{"compound": "silicon", "space_group": "C2/m", "system": "(110)-oriented surface, 10.8-Å-thick slab passivated with hydrogen", "method": "LDA", "ionization energy [eV]": 5.37}
{"compound": "purple plague (AuAl2)", "system": "Ag replacing Al (AgAl), 1-in-32 replacement", "method": "PET-OMat-S (machine-learned potential)", "substitution energy [eV]": 0.80}
{"compound": "HfSnO4", "space_group": "I-4m2", "system": "Nb replacing Hf (NbHf), 1-in-5 replacement", "method": "PBEsol", "calculated widest gap near the Fermi level [eV]": 2.900, "calculated gap between filled and empty levels [eV]": 0.000}
{"compound": "InBiS2", "space_group": "C2/m", "system": "(010)-oriented surface, d_slab = 3.7 Å", "method": "r2SCAN", "mean distance to the nearest neighbour [Å]": 2.537, "distance between the film's outermost nuclei [Å]": 2.508, "shortest distance between two atoms [Å]": 2.444}
{"compound": "Ti3InS6", "space_group": "R-3", "system": "(11-20)-oriented surface, d_slab = 5.8 Å", "method": "rev-vdW-DF2", "density of states within about 0.2 eV of the Fermi level [states/eV per atom]": 0.617}
{"compound": "Sr2Cu", "space_group": "I4/mcm", "system": "(101)-oriented surface, d_slab = 5.1 Å", "method": "HSEsol", "density of states within about 0.2 eV of the Fermi level [states/eV per atom]": 0.717}
{"compound": "cubic inverse perovskite Ca3SiO", "system": "Bi replacing Si (BiSi), 1-in-7 replacement", "method": "r2SCAN+D3(BJ)-ATM", "substitution energy [eV]": -0.78}
{"compound": "Pt2Cu3", "space_group": "P42/m", "system": "(001)-oriented surface, d_slab = 7.6 Å", "method": "vdW-DF-C09", "work function [eV]": 5.27}
{"compound": "Hf2CoAu", "space_group": "P21/m", "method": "LDA", "remark": "doubtful: it includes the strain energy of another functional's geometry", "energy of formation [eV/atom]": -0.49}
{"compound": "half-Heusler TiPtGe", "space_group": "F-43m", "system": "V substituting for Ti, 1 in 8", "method": "HSE06", "remark": "doubtful", "calculated widest gap near the Fermi level [eV]": 0.557}
{"compound": "Ga3Al2As3Sb2", "space_group": "Cm", "system": "(010)-oriented surface, d_slab = 6.2 Å", "method": "r2SCAN+rVV10", "surface energy [J/m2]": 0.83}
{"compound": "CaScZnGa", "space_group": "F-43m", "system": "(110)-oriented surface, d_slab = 9.7 Å", "method": "HSE06", "remark": "doubtful: it includes the strain energy of another functional's geometry", "surface energy [J/m2]": 0.95}